DFT results

RPBE//rev-vdW-DF2 run on TaN(10-11) surface reaction Ta(NH)I4* → Ta(NH)I3* + I* (ε phase, N-terminated slab) (remark: this method puts whole depositions too far uphill; a pose with a barely broken bond is lower) finished: reaction energy with each species adsorbed separately = -0.65 eV
RPBE on r²SCAN geometries run on cubic NiSi2 (nickel disilicide) [#225], vacancy-mediated migration of copper, Ni sublattice, paired with V_Ni, rich limits at the elemental references or the onset of spontaneous vacancy formation, other compounds not considered (remark: the same calculation in r2SCAN missed its lab check; an upper bound; diffusion in real samples may be far faster) finished: E_a for diffusion, equilibrium c_v, Ni-rich = 5.03 eV, E_a for diffusion, equilibrium c_v, Si-rich = 4.09 eV
r²SCAN+rVV10 run on hydroxyl-covered β-Ga2O3(010) surface bearing 5.8 terminal and 5.8 bridging OH groups nm⁻², reaction O-H* + In(NMe2)3 → O-In(NMe2)2* + HNMe2 (first ligand exchange), A = 1.37 nm² per surface cell (remark: not checked against measurements; a more strongly bound state lies off this path) finished: E_ads before reaction (negative = bound) = -2.21 eV
DFT-PBEsol run on perovskite SrZrO3 with 1 Ga for Zr and 1 interstitial H in 8 formula units, lowest arrangement found, stress-free, space group P1, pseudocubic axes a ≤ b ≤ c (remark: not checked against measurements) finished: lattice parameter along the a axis = 4.063 angstrom, lattice parameter b = 4.074 angstrom, c-axis length = 4.089 angstrom, V_f.u. = 67.69 Å3, mean angle subtended at a shared anion by adjacent octahedral cations = 155.6 °, maximum lattice angle deviation from 90° = 0.6 °
optB88-vdW//rev-vdW-DF2 run on Ni(CO)4(ads) on (Ni,Si)-terminated NiSi(111) with N(CH3)2(ads) already present at 2.6 nm⁻², in-plane cell area 1.16 nm² (remark: the same calculation in rev-vdW-DF2 missed its lab check on clean surfaces) finished: E_ads (negative if bound) = -0.48 eV
PW6B95-D3(BJ)//ωB97X-D3(BJ) run on the product complex of the gas-phase ligand exchange Pt(CH3)2(cod) + SiCl4 → Pt(CH3)(cod)Cl + SiCl3CH3, singlet; cod: 1,5-cyclooctadiene (remark: not checked against measurements) finished: enthalpy at 298 K with respect to the infinitely separated reactants = -87.1 kJ/mol
DFT (r2SCAN) run on m-zirconium oxide, gallium–gallium defect pair (Ga_Zr–Ga_Zr), charge state -2 (remark: such values missed their lab check) finished: initial-state O 1s core-level shift (CLS, binding-energy scale) from pristine bulk for one atom in the shell 2.9 Å from the defect center, higher in value of the shell's 2 site classes = -0.42 eV, initial-state O 1s core-level binding energy shift relative to the pristine crystal for an atom 3.1 Å from the defect center = -0.39 eV, initial-state O 1s core-level binding energy shift relative to the pristine crystal for an atom 3.3 Å from the defect center = -0.97 eV, initial-state O 1s core-level binding energy shift relative to the pristine crystal for an atom 3.8 Å from the defect center = -0.52 eV, oxygen 1s initial-state core-level shift (CLS) in binding energy with respect to the pristine crystal, for the one atom with the lower value among 2 inequivalent types 3.9 Å from the center of the defect = -0.42 eV, initial-state O 1s core-level shift (CLS, binding-energy scale) from pristine bulk for one atom in the shell 3.9 Å from the defect center, higher in value of the shell's 2 site classes = -0.33 eV
PBE0-D3(BJ)/SMD//B3LYP-D4 run on aqueous cleavage of the Si-H bond of SiH-H on an edge of a ten-atom cage cut from silicon and capped with H, as on a (100) face (a cluster model of silicon) by water (helped by NH3), associative attack at 1 molar etchant, with 3 more water molecules included explicitly (remark: this method missed its lab check; the change with temperature is unreliable) finished: log10(k_Eyring/s⁻¹) per bond at 80 °C with 1 mol/L etchant = -0.9
r²SCAN ΔSCF on r²SCAN+rVV10 geometries run on dried amorphous SiO2, with strained, exposed Si and 1.4 free OH per nm², Al atom (in C2H6Al; bonded to 2 C, and to 2 O of the surface) of the adsorbed product of the step O-H* + AlMe3 → O-AlMe2* + CH4, coverage 0.69 per nm² (remark: not checked against measurements; one small patch, and a learned potential made the glass; the surface is metastable, as it has a lower form; the product may have lower forms) finished: ΔBE(Al 2p3/2) vs. Al bonded to 3 C in AlMe3(g) = -0.28 eV, initial state contribution to the Al 2p3/2 XPS shift relative to Al bonded to 3 C in trimethylaluminium vapour = 0.46 eV, core-hole screening contribution to the Al 2p3/2 BE shift, referenced to Al bonded to 3 C in gaseous Al(CH3)3 = -0.74 eV
PBEsol on rescaled r²SCAN geometries run on cubic Al3Sc (scandium trialuminide) [#221], freestanding 3.07-nm-thick (111)-oriented thin film, 13 atomic planes, ordered array of 3.5 F adatoms per nm² on the upper surface, at 300 K, current flow in the [10-1] direction (remark: not checked against measurements) finished: Sharvin conductance per unit width with E_F shifted by -0.2 eV = 15.3 G₀/nm, Sharvin conductance per unit width with E_F shifted by -0.1 eV = 14.2 G₀/nm, Sharvin conductance per unit width with E_F shifted by +0.1 eV = 14.7 G₀/nm, Sharvin conductance per unit width with E_F shifted by +0.2 eV = 14.3 G₀/nm
hybrid DFT (HSE06) run on SiO2/4H-SiC(1-100) stack, Si atom (bonded to 4 O at 1.61 to 1.66 Å; 3.1 Å from the defect's centre; 2.0 Å into the amorphous SiO2 from the interface) at a Si dangling bond (backed by three C) (charge -1; 0.2 Å into the 4H-SiC from the interface) in a stack (remark: one small model of the interface) finished: IAO atomic charge of silicon in the electronic ground state = 1.73 e
HISS run on 4H-carborundum, magnesium–titanium defect pair (Mg_Si–Ti_Si), both defects at cubic (k) sites of the Si sublattice, net magnetic moment 2 μB when the charge is 0 and 1 μB when it is -1 (remark: the spin is unsure; this method missed its lab check) finished: acceptor level (-/0) above E_v = 0.86 eV, acceptor level (-/0) below E_c = 2.82 eV
r²SCAN+rVV10 run on Si0.5Ge0.5(100)-(2×1), with one F on each dimer atom, etch step (*Ge)(*GeF)(*Si)SiF + H(g) → (*GeF)(*Si)SiHF + *Ge• (H• breaking the Si-Ge back bond, from the Si side), at a site with one Si that starts bonded to F at 1.59, Si at 2.35, Ge at 2.39 and Ge at 2.47 Å, whose 2.39 Å bond breaks, 1.22 nm² cell (remark: not checked against measurements; one random arrangement of the alloy) finished: product energy relative to the separated reactants = -1.29 eV
r²SCAN+rVV10 run on Si(100)-(2×1), with one H on each dimer atom, gain peak (mostly the Si-H stretch of SiH bonded to three Si) in the infrared difference spectrum (after less before, reacting groups only, field normal to the surface, 20 cm-1 line width) of the step Si-H* + MoOCl4 → Si-MoOCl3* + HCl, 1.2 nm² cell (remark: the product may have lower forms) finished: harmonic frequency ω = 2190 cm⁻¹
r²SCAN+rVV10 run on hydroxylated α-Al2O3(0001), with 15.3 bridging OH per nm², band of the O-H stretch of hydrogen-bonded OH bonded to three Al (one mode per cell) at the reacting site after the step O-SiMe3* + Al2Me6 → O-Al2Me5* + SiMe4 (earlier: SiMe3(NMe2) binds at O-H and loses NMe2 as HNMe2), 1.4 nm² cell (remark: such values missed their lab check in r2SCAN+rVV10; the product may have lower forms) finished: harmonic frequency ω = 3209 cm⁻¹, harmonic frequency ω of the deuterated analog (D for H) = 2337 cm⁻¹
hybrid DFT (HSE06) run on cubic ordered In0.25Al0.75P [#215], germanium-on-phosphorus substitution (Ge_P), ordered alloy finished: shortest Ge–Al bond length, q = +1 = 2.47 angstrom, Ge dopant offset from the lattice site at q = +1 = 0.27 angstrom, shortest Ge–Al bond length, q = 0 = 2.44 angstrom, Ge dopant offset from the lattice site at q = 0 = 0.11 angstrom, shortest Ge–Al bond length, q = -1 = 2.41 angstrom, Ge dopant offset from the lattice site at q = -1 = 0.04 angstrom